Calculated properties

At the r2SCAN level, the Li$_{Al}$-Si$_{Al}$ associate in AlN (aluminum nitride) (net charge -1 e) (remark: such values missed their lab check, which had only other elements) shows an Al 2p XPS binding energy shift from the pristine host (initial-state approximation, one atom 4.6 Å away from the defect center) of -0.83 eV.